At the r2SCAN molecular dynamics level, a recoiling P atom in GaP in F-43m (bonded to 4 Ga, 144-atom cell at 0 K, kicked along [0.32 -0.48 1], 26° from pointing at a bonded neighbour, on a line that passes 1.0 Å from the Ga atom 2.1 Å ahead) shows a peak kinetic energy of any non-PKA atom (6.91 eV recoil) of 2.3 eV, a peak kinetic energy of any non-PKA atom (11.9 eV recoil) of 4.0 eV, a peak kinetic energy of any non-PKA atom (14.3 eV recoil) of 4.7 eV, a peak kinetic energy of any non-PKA atom (17.2 eV recoil) of 5.5 eV, a peak kinetic energy of any non-PKA atom (20.6 eV recoil) of 6.5 eV and a peak kinetic energy of any non-PKA atom (24.8 eV recoil) of 7.5 eV.